Simulation summary

Q: What does r²SCAN give for SrCaAuZn (space group Amm2)?
A: The a-axis length is 4.453 Å, the lattice constant b is 4.390 Å, the cell length c is 11.47 Å, the density is 5.778 g/cm^3 and the average nearest-neighbor distance ⟨dNN⟩ is 2.944 Å.

Task: estimate the rVV10 result for Ge4S5Se3 (space group Pm).
Answer: electronic density of states near the Fermi level (within about 0.4 eV) 0.239 states/eV per atom, Hill-averaged shear modulus GH 19.40 GPa, E_VRH 49.97 GPa and ν_VRH 0.288

Task: estimate the r2SCAN+SOC result for the francium yttrium telluride FrYTe2 (space group P63/mmc).
Answer: formation energy from the elements -1.63 eV atom⁻¹

Q: What does r²SCAN give for the Ca-Zn-Sn compound Ca2ZnSn (space group P4/mmm)?
A: The formation energy from the elements is -0.51 eV atom⁻¹.

Q: What does GGA-PBEsol give for the Ni-Au-Sn compound NiAuSn (space group I4/mmm)?
A: The volume is 17.0 A^3/atom.

Task: estimate the HSE06 result for Ge1 P1 Ru2 Sc1 (space group I4mm).
Answer: calculated electronic band gap 0.00 eV

Q: What does EV93 give for C1 Cu1 N1 Te1 (space group R3m)?
A: The average electronic part of the relative permittivity is 5.095 and the polarization-averaged long-wavelength refractive index is 2.257.

Q: What does PBEsol+D3(BJ) give for the magnesium gold aluminum telluride Mg2AuAlTe4 (space group I-42m)?
A: The calculated min. direct gap is 1.314 eV.

Q: What does GGA-PBEsol give for the yttrium silicide Y5Si (space group C2/m)?
A: The average Si-site bond length (6 nearest neighbors) is 2.815 Å.

Task: estimate the r2SCAN-L result for Y2Se2Te (space group P-3m1).
Answer: volume 28.8 A^3/atom

Task: estimate the HSEsol result for Ta3Ag (space group Cmmm).
Answer: electronic density of states near the Fermi level (within about 0.2 eV) 0.614 states/eV per atom and average Fermi velocity 4.734 10⁵ m/s

Task: estimate the SevenNet-0 (machine-learned potential) result for C4 Hf1 Si1 Ti2 (space group P3m1) (remark: doubtful: it relaxed to a cell whose proportions differ from the given one's by over 8%).
Answer: compression modulus 171 GPa

Task: estimate the GGA-PBEsol result for Ca1 N1 O2 Ta1 (space group P4mm).
Answer: electron effective mass 0.53 m0

Task: estimate the GGA-PBEsol result for TaRh2Al3 (space group P4/mmm).
Answer: formation energy from the elements -0.79 eV atom⁻¹

Q: What does PBEsol+D3 give for the indium selenide InSe (space group R-3m)?
A: The volume is 28.1 A^3/atom.

Q: What does GGA-PBEsol give for the Hf-Pb compound Hf2Pb (space group Cmcm) (at the lattice parameters of Ti2Pb)?
A: The minimum optical phonon frequency ω_min at the Γ point (imaginary modes negative) is 70.19 cm^-1.

Task: estimate the GGA-PBEsol result for the rubidium scandium indium iodide RbScIn2I6 (space group R3).
Answer: formation energy from the elements -1.12 eV atom⁻¹

Task: estimate the GGA-PBEsol result for the calcium hafnium zirconium nitride Ca2HfZrN4 (space group P2/m).
Answer: formation energy from the elements -1.68 eV atom⁻¹

Q: What does optB88-vdW give for N1 Si1 Ti1 W1 (space group Pmm2)?
A: The volume is 12.9 A^3/atom.

Task: estimate the HSE06 result for AgTlSTe (space group I212121).
Answer: calculated min. direct gap 0.245 eV

Task: estimate the HSE06 result for the calcium zirconium hafnium oxide CaZrHf2O7 (space group C2) (+2% biaxial strain parallel to (001)).
Answer: volume 15.8 A^3/atom

Task: estimate the vdW-DF-cx result for the Ti-Ir-Hg-Al compound TiIrHgAl (space group F-43m).
Answer: volume 15.9 A^3/atom

Task: estimate the GGA-PBEsol result for S3 Se1 Tl3 V1 (space group R3m).
Answer: formation energy from the elements -0.57 eV atom⁻¹

Task: estimate the r²SCAN result for full-Heusler TiCo2Ge (+1% biaxial strain parallel to (110)).
Answer: electronic density of states near the Fermi level (within about 0.2 eV) 0.207 states/eV per atom, average Fermi velocity 4.326 10⁵ m/s, spin polarisation of the electronic states near the Fermi level 99.82 %, maximum local spin moment 1.200 Bohr magnetons, strain energy 2.851 meV per atom and average in-plane stress (tensile positive) 3.662 GPa